compound  space group  theory  result
KCuZrSe3  Cmcm, no. 63  r²SCAN  electron DOS mass mde 1.9 m_0; conduction-band effective DOS at 300 K 6.8e+19 cm⁻³; CB1–CB2 separation 0.00 eV; hole effective mass mh* 0.48 m_0; DOS effective mass m*_DOS (holes) 0.91 m_0; effective density of states in the valence band at 300 K 2.2e+19 cm⁻³
Ba2NF  R3m, no. 160  r²SCAN  electron DOS mass mde 1.6 m_0; conduction-band effective DOS at 300 K 5.2e+19 cm⁻³; CB1–CB2 separation 2.11 eV; hole effective mass mh* 8.7 m_0; DOS effective mass m*_DOS (holes) 15 m_0; effective density of states in the valence band at 300 K 1.5e+21 cm⁻³
Mo4O11  Cc, no. 9  r2SCAN+U  electron DOS mass mde 2.2 m_0; conduction-band effective DOS at 300 K 8.4e+19 cm⁻³; energy separation to the next conduction band of the same spin 0.00 eV; E_CBM(opposite spin) − E_CBM 0.04 eV; hole effective mass mh* 1.6 m_0; DOS effective mass m*_DOS (holes) 3.8 m_0
Rb2CoVS4  Fddd, no. 70  r2SCAN+rVV10  electron DOS mass mde 16 m_0; conduction-band effective DOS at 300 K 1.5e+21 cm⁻³; energy separation to the next conduction band of the same spin 0.00 eV; hole effective mass mh* 3.3 m_0; DOS effective mass m*_DOS (holes) 5.2 m_0; effective density of states in the valence band at 300 K 3e+20 cm⁻³
C22H34Cu2I2O4S4  C2/m, no. 12  r2SCAN+rVV10  electron DOS mass mde 8.0 m_0; conduction-band effective DOS at 300 K 5.6e+20 cm⁻³; CB1–CB2 separation 0.40 eV; hole effective mass mh* 33 m_0; DOS effective mass m*_DOS (holes) 12 m_0; effective density of states in the valence band at 300 K 1e+21 cm⁻³
C4H8N2OS  P21/c, no. 14  r2SCAN+rVV10  electron DOS mass mde 3.3 m_0; conduction-band effective DOS at 300 K 1.5e+20 cm⁻³; CB1–CB2 separation 0.00 eV; hole effective mass mh* 17 m_0; DOS effective mass m*_DOS (holes) 12 m_0; effective density of states in the valence band at 300 K 1e+21 cm⁻³
KNa2GaO3  Pnma  r²SCAN  electron DOS mass mde 0.39 m_0; conduction-band effective DOS at 300 K 6.1e+18 cm⁻³; CB1–CB2 separation 1.63 eV; hole effective mass mh* 5.9 m_0; DOS effective mass m*_DOS (holes) 5.4 m_0; effective density of states in the valence band at 300 K 3.1e+20 cm⁻³
K2CrH2F8  P21/c, no. 14  r2SCAN+U  electron DOS mass mde 18 m_0; conduction-band effective DOS at 300 K 2e+21 cm⁻³; energy separation to the next conduction band of the same spin 0.00 eV; E_CBM(opposite spin) − E_CBM 1.46 eV; DOS effective mass m*_DOS (holes) 13 m_0; effective density of states in the valence band at 300 K 1.2e+21 cm⁻³
Be2GeCl6  C2/c, no. 15  r²SCAN  electron DOS mass mde 1.8 m_0; conduction-band effective DOS at 300 K 6.3e+19 cm⁻³; CB1–CB2 separation 0.34 eV; hole effective mass mh* 2.0 m_0; DOS effective mass m*_DOS (holes) 2.6 m_0; effective density of states in the valence band at 300 K 1.1e+20 cm⁻³
CsRb2Hg2Br7  I4/mmm  r2SCAN+rVV10  electron DOS mass mde 0.37 m_0; conduction-band effective DOS at 300 K 5.7e+18 cm⁻³; CB1–CB2 separation 1.62 eV; hole effective mass mh* 0.63 m_0; DOS effective mass m*_DOS (holes) 1.8 m_0; effective density of states in the valence band at 300 K 5.8e+19 cm⁻³
TcI3Br  P21/m  r2SCAN+rVV10  electron DOS mass mde 5.6 m_0; conduction-band effective DOS at 300 K 3.3e+20 cm⁻³; energy separation to the next conduction band of the same spin 0.13 eV; hole effective mass mh* 1.7 m_0; DOS effective mass m*_DOS (holes) 1.8 m_0; effective density of states in the valence band at 300 K 5.9e+19 cm⁻³
LiSr2US5  Cmc21, no. 36  r²SCAN  electron DOS mass mde 8.6 m_0; conduction-band effective DOS at 300 K 6.3e+20 cm⁻³; energy separation to the next conduction band of the same spin 0.00 eV; DOS effective mass m*_DOS (holes) 20 m_0; effective density of states in the valence band at 300 K 2.2e+21 cm⁻³; separation of the two highest valence bands in the VBM spin channel 0.00 eV
HgGa2Te2S2  C2, no. 5  r2SCAN+rVV10  electron DOS mass mde 0.23 m_0; conduction-band effective DOS at 300 K 2.8e+18 cm⁻³; CB1–CB2 separation 1.41 eV; hole effective mass mh* 0.38 m_0; DOS effective mass m*_DOS (holes) 0.52 m_0; effective density of states in the valence band at 300 K 9.4e+18 cm⁻³
Y3RuO7  C2221  r²SCAN  electron DOS mass mde 1.9 m_0; conduction-band effective DOS at 300 K 6.4e+19 cm⁻³; energy separation to the next conduction band of the same spin 0.48 eV; hole effective mass mh* 4.4 m_0; DOS effective mass m*_DOS (holes) 12 m_0; effective density of states in the valence band at 300 K 1.1e+21 cm⁻³
MgMn4Si8O22  P1, no. 1  r2SCAN+U  electron DOS mass mde 11 m_0; conduction-band effective DOS at 300 K 8.8e+20 cm⁻³; energy separation to the next conduction band of the same spin 0.03 eV; hole effective mass mh* 9.4 m_0; DOS effective mass m*_DOS (holes) 9.8 m_0; effective density of states in the valence band at 300 K 7.7e+20 cm⁻³
Na3Dy2HoS6  C2/m  r²SCAN  electron DOS mass mde 1.4 m_0; conduction-band effective DOS at 300 K 4.1e+19 cm⁻³; CB1–CB2 separation 0.42 eV; hole effective mass mh* 1.0 m_0; DOS effective mass m*_DOS (holes) 2.0 m_0; effective density of states in the valence band at 300 K 7e+19 cm⁻³
CaPbF6  Fm-3m, no. 225  r²SCAN  electron DOS mass mde 1.0 m_0; conduction-band effective DOS at 300 K 2.5e+19 cm⁻³; hole effective mass mh* 5.6 m_0; DOS effective mass m*_DOS (holes) 21 m_0; effective density of states in the valence band at 300 K 2.4e+21 cm⁻³; splitting of the top two valence bands 0.00 eV
Cd(NO3)(OH)  P21/c, no. 14  r²SCAN  electron DOS mass mde 1.7 m_0; conduction-band effective DOS at 300 K 5.4e+19 cm⁻³; CB1–CB2 separation 0.18 eV; hole effective mass mh* 14 m_0; DOS effective mass m*_DOS (holes) 24 m_0; effective density of states in the valence band at 300 K 2.9e+21 cm⁻³
Hf(BH4)4  P-43m, no. 215  r2SCAN+rVV10  electron DOS mass mde 2.4 m_0; conduction-band effective DOS at 300 K 9.2e+19 cm⁻³; CB1–CB2 separation 0.00 eV; hole effective mass mh* 1.7 m_0; DOS effective mass m*_DOS (holes) 3.4 m_0; effective density of states in the valence band at 300 K 1.6e+20 cm⁻³
Rb2NpO4  I4/mmm, no. 139  r²SCAN  electron DOS mass mde 7.6 m_0; conduction-band effective DOS at 300 K 5.2e+20 cm⁻³; energy separation to the next conduction band of the same spin 0.00 eV; DOS effective mass m*_DOS (holes) 41 m_0; effective density of states in the valence band at 300 K 6.7e+21 cm⁻³; separation of the two highest valence bands in the VBM spin channel 0.41 eV
Fr2YbBr4  I4/mmm, no. 139  r2SCAN+rVV10  electron DOS mass mde 0.33 m_0; conduction-band effective DOS at 300 K 4.7e+18 cm⁻³; CB1–CB2 separation 0.67 eV; DOS effective mass m*_DOS (holes) 37 m_0; effective density of states in the valence band at 300 K 5.6e+21 cm⁻³; splitting of the top two valence bands 0.00 eV
Cd3TeSe2  Fdd2  r2SCAN+rVV10  electron DOS mass mde 0.094 m_0; conduction-band effective DOS at 300 K 7.2e+17 cm⁻³; CB1–CB2 separation 1.76 eV; hole effective mass mh* 0.73 m_0; DOS effective mass m*_DOS (holes) 1.3 m_0; effective density of states in the valence band at 300 K 3.6e+19 cm⁻³
Gd2W3O12  Pbcn, no. 60  r²SCAN  electron DOS mass mde 4.5 m_0; conduction-band effective DOS at 300 K 2.4e+20 cm⁻³; energy separation to the next conduction band of the same spin 0.00 eV; hole effective mass mh* 30 m_0; DOS effective mass m*_DOS (holes) 16 m_0; effective density of states in the valence band at 300 K 1.6e+21 cm⁻³
Na2Hg(SO4)2  C2/c, no. 15  r²SCAN  electron DOS mass mde 0.71 m_0; conduction-band effective DOS at 300 K 1.5e+19 cm⁻³; CB1–CB2 separation 0.76 eV; hole effective mass mh* 2.2 m_0; DOS effective mass m*_DOS (holes) 3.6 m_0; effective density of states in the valence band at 300 K 1.7e+20 cm⁻³
6H-BaTcO3  -  r²SCAN  electron DOS mass mde 2.6 m_0; conduction-band effective DOS at 300 K 1.1e+20 cm⁻³; energy separation to the next conduction band of the same spin 0.05 eV; hole effective mass mh* 4.0 m_0; DOS effective mass m*_DOS (holes) 8.4 m_0; effective density of states in the valence band at 300 K 6.1e+20 cm⁻³
Ca6AlN5  P63/mcm, no. 193  r²SCAN  electron DOS mass mde 0.39 m_0; conduction-band effective DOS at 300 K 6.2e+18 cm⁻³; CB1–CB2 separation 1.31 eV; hole effective mass mh* 2.4 m_0; DOS effective mass m*_DOS (holes) 3.7 m_0; effective density of states in the valence band at 300 K 1.8e+20 cm⁻³
wurtz-stannite Ag2CdGeS4  -  r²SCAN  electron DOS mass mde 0.17 m_0; conduction-band effective DOS at 300 K 1.8e+18 cm⁻³; CB1–CB2 separation 1.11 eV; hole effective mass mh* 0.91 m_0; DOS effective mass m*_DOS (holes) 1.3 m_0; effective density of states in the valence band at 300 K 3.7e+19 cm⁻³
AgInS2  R-3m, no. 166  r²SCAN  electron DOS mass mde 0.20 m_0; conduction-band effective DOS at 300 K 2.3e+18 cm⁻³; CB1–CB2 separation 2.85 eV; hole effective mass mh* 0.69 m_0; DOS effective mass m*_DOS (holes) 3.7 m_0; effective density of states in the valence band at 300 K 1.8e+20 cm⁻³
tetragonal Pr2MoO6  I41/acd, no. 142  r²SCAN  electron DOS mass mde 5.3 m_0; conduction-band effective DOS at 300 K 3.1e+20 cm⁻³; CB1–CB2 separation 0.00 eV; hole effective mass mh* 2.5 m_0; DOS effective mass m*_DOS (holes) 9.9 m_0; effective density of states in the valence band at 300 K 7.8e+20 cm⁻³
Tb2OS2  P21/c, no. 14  r²SCAN  electron DOS mass mde 4.6 m_0; conduction-band effective DOS at 300 K 2.4e+20 cm⁻³; CB1–CB2 separation 0.00 eV; hole effective mass mh* 1.1 m_0; DOS effective mass m*_DOS (holes) 1.3 m_0; effective density of states in the valence band at 300 K 3.9e+19 cm⁻³
ThTeS  Pnma, no. 62  r2SCAN+rVV10  electron DOS mass mde 0.85 m_0; conduction-band effective DOS at 300 K 2e+19 cm⁻³; CB1–CB2 separation 0.71 eV; hole effective mass mh* 0.48 m_0; DOS effective mass m*_DOS (holes) 0.50 m_0; effective density of states in the valence band at 300 K 8.9e+18 cm⁻³
Li4PtHfO6  C2, no. 5  r²SCAN  electron DOS mass mde 5.1 m_0; conduction-band effective DOS at 300 K 2.9e+20 cm⁻³; CB1–CB2 separation 0.17 eV; hole effective mass mh* 3.3 m_0; DOS effective mass m*_DOS (holes) 4.5 m_0; effective density of states in the valence band at 300 K 2.4e+20 cm⁻³